r²SCAN, harmonic gives layered LiRhO₂ (element: Li) an RMS displacement of Li along one axis at 298 K (r2SCAN) of 0.145 Å.
r²SCAN, harmonic predicts that LiCa₂Pd₂ in Immm (element: Li) has an RMS displacement of Li along one axis at 298 K (r2SCAN) of 0.133 Å.